H/Si(001)-(2×1) (fully covered apart from the reacting sites), band of the rock of SiH2 bonded to Ge and Si (mixed with the rock of SiH3 bonded to Si; motion of the slab's own bonds; one mode per cell) at the reacting site after the step Si2H6(g) → Si2H5* + H* (at the two atoms of one dimer (bare Si and bare Ge)), A_cell = 2.4 nm² by PBEsol (remark: not checked against measurements; the product may have lower forms; less sure, as it couples to atoms that were held) -> IR intensity per cell from the dynamic dipole normal to the surface 1.7 km/mol
methylated a-SiO2 representing SiOCH, with surface densities of 2.8 nm⁻² for Si-CH3 and 1.4 nm⁻² for OH, WF6 adsorbed, cell footprint 1.45 nm², gas pressure set to 10 Pa by transition-state theory on HSE06-D3(BJ)//r²SCAN+rVV10 (remark: not checked against measurements; one patch of a glass that a learned potential made; the slab may have a lower form) -> log10 of the equilibrium fractional coverage by the intact molecule at 250 °C, ignoring reactions -7.0
a-InGaZnO4 (cooling rate 3 K/ps), Ga atom (bonded to 4 O; 3.55 Å from the defect) at interstitial H (charge -1; as a hydroxyl; nearest metals Zn at 2.3 Å, Zn at 2.6 Å, Zn at 2.6 Å, In at 2.7 Å and Zn at 2.9 Å) by r2SCAN (remark: such values missed their lab check; a learned potential made the glass; metals trap two of the electrons, and in HSE06 such forms are almost never as stable as charge +1; includes a lasting rearrangement of the glass) -> C_Q (e²qQ/h) of ⁷¹Ga 17.9 MHz, electric field gradient asymmetry parameter 0.27
Si substituting for Al at the Σ5 (310)[001] symmetric tilt grain boundary in CsCl-type NiAl, 1.29 solute atoms per nm² by r²SCAN + Landauer transport (remark: this method missed its lab check on pure metals' clean boundaries; may not be converged) -> Δγ_GB (specific resistance change from the clean GB) 0.057 fΩ m², specific resistance 0.632 fΩ m², average reflection probability R 38.7 %, Landauer conductance divided by cross-sectional area 0.6129 ×10¹⁵ S/m²
interstitial O in amorphous In-Zn oxide (In:Zn = 1:1), at a site where it rests at charge 0 as a peroxide ion, with O bonded to Zn at 2.02 Å, In at 2.24 Å, and O bonded to In at 2.19 Å, In at 2.32 Å by HSE06 (remark: a learned potential made the glass; not checked against measurements, and a related check on crystals missed; a single hole may be bound too weakly; one site in one model; includes a lasting rearrangement of the glass) -> (0/−) acceptor level below the conduction band -0.25 eV, (−/2−) double acceptor level below the conduction band 1.01 eV, (0/−) acceptor level above the valence band 2.14 eV, (−/2−) double acceptor level above the valence band 0.88 eV
reaction in which H2O2 oxidizes the Si-Si bond of the silicon model cluster SiH2(SiH3)-SiH3 in water, 3 additional explicit water molecules, 1 M etchant, stepwise oxidation by B3LYP-D4/C-PCM (remark: this method missed its lab check) -> free energy difference at 25 °C between the two points that fix the ωB97M-V barrier (upper minus lower) 131.9 kJ mol⁻¹
O-terminated TiN(111) (1 ML of O on the sites of the next N layer, with H on one third of the O atoms), Hf atom (bonded to 4 O, and to O of the surface) of intact adsorbed Hf(OMe)4, adsorption density 1.08 nm⁻² by RPBE ΔSCF on r²SCAN+rVV10 geometries (remark: not checked against measurements; an idealized termination; the hole is probably overscreened in this small cell; less sure for a transition metal in a compound) -> core-level Hf 4f7/2 binding-energy shift (relative to Hf bonded to 4 O in gaseous Hf(OMe)4, after adding the adsorbate-free surface's work function) -1.12 eV
AlMe2(OiPr) adsorbed on β-Si3N4(0001) with 6.0 OH and 6.0 NH per nm², coverage 0.67 per nm², intact by rev-vdW-DF2//r²SCAN+rVV10 (remark: not checked against measurements; counts from the monomer, though the vapour can be largely dimers; the surface is metastable, as it has a lower form) -> E_ad (negative values indicate attraction to the surface) -1.51 eV
aqueous cleavage of the Hf-N bond of Hf(NH2)3-NHHf(NH2)3 (a cluster model of a nitrogen-rich nitride of Hf) by H2O2 (keeping its O-O bond), plus 3 explicit H2O, etchant conc. 1 M, route beginning with attachment of the incoming group to the metal by ωB97M-V/SMD//B3LYP-D4 (remark: this method missed its lab check; includes the metal's uptake of water; the metal may hold too few waters; forms with a further bridge, which can be much lower, were left out) -> E_el(reactant complex) − E_el(separated reactants) -450.8 kJ mol⁻¹, electronic energy of transition state 1 (hafnium–oxygen bond formation) referenced to the infinitely separated reactants -438.7 kJ mol⁻¹, relative electronic energy of IM1 with the bond uncleaved and a new non-water group on the metal center (separated reactants as zero) -522.0 kJ mol⁻¹, electronic energy of TS2 (Hf–O bond formation) relative to separated reactants -497.5 kJ mol⁻¹, electronic energy of the second reaction intermediate referenced to the free reactants (before bond cleavage, metal bearing a new non-water ligand) -600.4 kJ mol⁻¹, electronic energy of TS3 (Hf-N bond cleavage) relative to the separated reactants -549.6 kJ mol⁻¹
amorphous indium gallium zinc oxide with an atomic ratio of In:Ga:Zn = 1:1:4, O atom (bonded to 1 In and 3 Zn; 3.07 Å from the defect) at an O vacancy holding one H (charge +1; as H on metal; the missing O was bonded to 4 Zn; nearest metals Zn at 1.9 Å, Zn at 2.1 Å, Zn at 2.4 Å, Zn at 2.8 Å and Zn at 2.9 Å) by r2SCAN (remark: such values missed their lab check; a learned potential made the glass) -> ¹⁷O quadrupolar coupling constant C_Q -2.95 MHz, electric field gradient asymmetry parameter 0.68
Si–H bond-breaking reaction of the model silicon cluster SiH(SiH3)2-H with HF2⁻ in water, 2 additional explicit water molecules, 1 M etchant, associative mechanism by PBE0-D3(BJ)/SMD//B3LYP-D4 (remark: this method missed its lab check) -> complexation free energy at 25 °C (reactant complex minus separated reactants) 29.7 kJ mol⁻¹, Gibbs free energy change at 25 °C from the separated reactants to transition state 1 (Si-F bond-forming step) 74.5 kJ mol⁻¹, ΔG(INT) vs. separated reactants (adduct, 25 °C) 68.0 kJ mol⁻¹, ΔG_TS2 (Si-H breaking + H transfer, T = 25 °C, relative to the free reactants) 78.4 kJ mol⁻¹, ΔG of the product complex vs. separated reactants (25 °C) -27.9 kJ mol⁻¹
glassy Hf2Si2O5N2, reaction Si-N + NH3 → Si-NH2 + H-N of one molecule with one Si-N bond, on average for 3 bonds taken as representative by r²SCAN+rVV10 (remark: this method missed its lab check on reaction energies; a learned potential made the glass; the search is unsure in glasses with a metal; at some sites the attacked bond doesn't fully break) -> overall reaction energy from the free gas molecule and guest-free glass to the product (negative if downhill) 1.20 eV
reaction Co(Me-amd)2(g) + 4 SiH2I2(g) → CoSi2(s) + 2 CH3NC(CH3)NCH2(g) + 2 SiI4(g) + 5 H2(g), Me-amd: N,N'-dimethylacetamidinate by RPBE//rev-vdW-DF2 (remark: this method missed its lab check, putting depositions too far uphill) -> E_elec(products) − E_elec(reactants) 0.33 eV, Δ_rG at 200 °C, p_i = 1 bar for every gas -1.92 eV, Δ_rG at 300 °C, p_i = 1 bar for every gas -2.30 eV, Δ_rG at 400 °C, p_i = 1 bar for every gas -2.69 eV
aniline adsorbed on Ru(0001), with a quarter layer of O in hcp hollows (2×2), undissociated, 0.99 molecules/nm² by RPA@PBEsol//r²SCAN+rVV10 (remark: not checked against measurements) -> E_ad (negative values indicate attraction to the surface) -1.59 eV
wurtzite GaN (P63mc), interstitial W, charge +3, spin 1/2, about Cs symmetry, nucleus: Ga with 4 N at 1.86 to 2.12 Å and 1 Ga at 2.48 Å, 3.29 Å from the atom with the most spin, mean of 2 alike by HSE06 -> C_Q(⁶⁹Ga) -40.7 MHz, asymmetry parameter η 0.87, spin density integrated over the atom's Voronoi cell 0.007 electrons, s contribution to the site's PAW-sphere spin magnetisation 0.004 electrons, spin-up minus spin-down p occupation in the atom's PAW sphere 0.005 electrons, d-projected spin magnetization within the atom's PAW sphere -0.001 electrons
orthorhombic GeSe, magnesium substituting for germanium (Mg_Ge) by HSE06 -> single stable charge state of the dopant 0.00 e
ferroelectric Pca2_1 Hf0.5Zr0.5O2(001) film sandwiched between Mo(110) electrodes under short-circuit conditions, 8 cation planes, ordered cation sublattice, film's in-plane lattice imposed on bcc Mo, abrupt monodomain model, top interface with Al on all outermost cation sites and a deficit of 1/2 O per such site, P (from cubic fluorite) pointing away from the bottom interface by r²SCAN+rVV10 (remark: not checked against measurements) -> zero-field surface-normal polarization of the local structure at mid-thickness (cubic fluorite taken as P = 0) 49.2 μC/cm², D-field in the middle of the film 47.6 μC/cm², out-of-plane strain at the film centre with respect to bulk constrained to the same in-plane lattice 0.1 %, bulk ⟨Δz⟩ (mean out-of-plane polar cation–anion offset) 0.29 angstrom
a-HfO2/a-InGaZnO4 stack, O atom (bonded to 2 Zn at 1.85 to 1.89 Å and 1 In at 2.01 Å; 2.8 Å from the defect's centre; 0.2 Å into the amorphous InGaZnO4 from the interface) at an O vacancy with added F (charge +1; 2.6 Å into the amorphous InGaZnO4 from the interface) in a stack by PBEsol ΔSCF on HSE06 geometries (remark: atoms' shifts narrowly missed their lab check; one small model of the interface; includes a wider rearrangement of the stack) -> ΔE_B(O 1s) relative to the same atom in the defect-free system 0.48 eV, initial-state contribution to the O 1s core-level shift relative to the same atom without the defect 0.42 eV, final-state (screening) contribution to the O 1s binding energy shift relative to the same atom in the defect-free structure 0.06 eV
process SnS(g) + e⁻ → Sn(g) + S⁺(g) + 2e⁻ by r²SCAN-D4//ωB97X-D3(BJ) (remark: not checked against measurements; an atom's spin-orbit lowering may be too small) -> 0 K thermochemical limit for the reaction 15.29 eV
substitutional chlorine impurity (Cl_O) in amorphous In-Ga-Zn-O of composition In:Ga:Zn = 4:2:3, for E_F at the conduction band minimum and ½Cl2 and ½O2 reservoirs, at the oxygen site formerly bound to indium at 2.05, 2.10 and 2.11 Å by HSE06 (relaxed in HSE06) (remark: a learned potential made the glass; not checked against measurements; one site in one model; includes a lasting rearrangement of the glass) -> formation energy at charge -1 3.26 eV
solid Ga(py)Cl2H, molecular crystal, SG P-1, 4 f.u./primitive cell by r²SCAN+rVV10//rev-vdW-DF2 (remark: the same calculation in rev-vdW-DF2 missed its lab check on differences between like compounds) -> sublimation energy at 0 K without ZPE 113.6 kJ mol⁻¹, subl. enthalpy (298 K, ΔE_static − 2RT approximation) 108.6 kJ mol⁻¹
a-La2O3/a-HfO2 stack, O atom (bonded to 3 Hf at 2.04 to 2.10 Å; 5.9 Å into the amorphous HfO2 from the interface) in a stack by PBEsol ΔSCF on HSE06 geometries (remark: atoms' shifts narrowly missed their lab check; one small model of the interface; includes this model's interface dipole) -> O 1s chemical shift from the average binding energy in the bulk-like region of the amorphous La2O3 1.25 eV, initial-state shift ΔE_B of the O 1s level relative to its mean in the interior of the amorphous La2O3 0.83 eV, final-state term of ΔE_B(O 1s) relative to the mean line inside the a-La2O3 0.42 eV
amorphous indium gallium zinc oxide with an atomic ratio of In:Ga:Zn = 1:4:1, Ga atom (neighbours O at 1.87, 1.88, 2.03 and 2.08 Å; H at 1.56 Å; nearest metal Ga at 2.90 Å; 1.56 Å from the defect) at an O vacancy holding one H (charge -1; as H on metal; the missing O was bonded to 3 Ga; nearest metals Ga at 1.5 Å, Ga at 1.6 Å, Ga at 2.1 Å, Ga at 2.7 Å and Ga at 3.4 Å) by HSE06 ΔSCF on r²SCAN geometries (remark: not checked against measurements; a learned potential made the glass; metals trap two of the electrons, and in HSE06 such forms are almost never as stable as charge +1; without the cell's charged background, about 0.2 eV higher per unit of positive charge) -> E_B(Ga 2p) − ⟨E_B(Ga 2p, defect-free film)⟩ -0.52 eV
gas-phase reaction BiH2(OMe) → BiH3 + HCHO by transition-state theory on CCSD(T)//PBE0-D3(BJ) (remark: not checked against measurements) -> log10[k∞(200 °C)/s⁻¹] -11.1, log10[k∞(300 °C)/s⁻¹] -6.8, log10[k∞(400 °C)/s⁻¹] -3.8
bare Mo(110), reaction MoO2Br2 → MoO2Br* + Br* at a full inhibitor layer of acetic acid (bound by AcOH → C2H3O* + O* + ½ H2; 3.9 per nm²), less one molecule per cell,, 1.54 nm² cell by optB88-vdW//r²SCAN+rVV10 (remark: not checked against measurements) -> adsorbed-product state energy with respect to the isolated reactants -2.96 eV
fluorinated bixbyite In2O3(111), with 3.4 F per nm², reaction In* + 3 F* + CH4(g) → In vacancy + InF2(CH3)(g) + HF(g) at a top In atom (originally bonded to 3 O and 3 F), 1.78 nm² cell by HSE06-D3(BJ)//r²SCAN+rVV10 (remark: r2SCAN+rVV10 missed its lab check on which materials etch) -> energy change of the overall reaction per etched atom 6.46 eV
substitutional chlorine impurity (Cl_O) in amorphous In-Ga-Zn-O of composition In:Ga:Zn = 10:1:1, O site, original bond lengths 1.84 Å (Ga), 2.04 Å (In), 2.14 Å (In), Fermi energy at the CBM, relative to ½Cl2 and ½O2 by HSE06 (remark: a learned potential made the glass; not checked against measurements; one site in one model; the ion has left its site, so it's more like an interstitial near a neutral vacancy; includes a lasting rearrangement of the glass) -> formation energy at charge -1 2.59 eV
the gas-phase dissociative electron attachment e⁻ + SiH(SH) → SiH⁻ + SH by CCSD(T)//ωB97X-D3(BJ) (remark: not checked against measurements) -> 0 K thermochemical limit for the reaction 2.53 eV
gas-phase reaction GaHBr2 → GaHBr + Br by a collision-limit estimate on PBE0-D3(BJ) (remark: not checked against measurements) -> upper limit of log10 k∞ (k∞ in s⁻¹) at 200 °C -22.7, upper limit of log10 k∞ (k∞ in s⁻¹) at 300 °C -15.8, upper limit of log10 k∞ (k∞ in s⁻¹) at 400 °C -11.0
an isolated pair of neutral W and Pb atoms, lowest electronic state found, head-on collision, by centre-of-mass energy by scalar-relativistic CCSD(T) (remark: not checked against measurements) -> classical turning point at 300 eV 1.034 angstrom
a-TiO2 (4.1 OH/nm²), reaction O-H* + HfCp2Me2 → O-Hf(C5H5)2Me* + CH4 (HfCp2Me2 = bis(cyclopentadienyl)dimethylhafnium), cell footprint 1.46 nm², gas pressure set to 10 Pa by transition-state theory on optB88-vdW//r²SCAN+rVV10 (remark: r2SCAN+rVV10 missed its lab check on sticking probabilities; one patch of a glass that a learned potential made) -> Arrhenius activation energy of the surface reaction starting from the adsorbed state at 250 °C 0.21 eV, log10 of the forward rate constant from the adsorbed state (s⁻¹) at 250 °C 9.7, base-10 logarithm of the reverse rate coefficient in s⁻¹ at 250 °C -11.8, decadic logarithm of the reaction probability per incident molecule at 250 °C 0.0
an isolated pair of neutral Mg and As atoms, lowest electronic state found, spin-unrestricted by scalar-relativistic r²SCAN -> ⟨S²⟩ value at R = 0.2 Å 3.75, ⟨S²⟩ value at R = 0.25 Å 0.75, ⟨S²⟩ value at R = 0.3 Å 0.75, ⟨S²⟩ value at R = 0.35 Å 0.75, ⟨S²⟩ value at R = 0.4 Å 0.76, ⟨S²⟩ value at R = 0.45 Å 0.76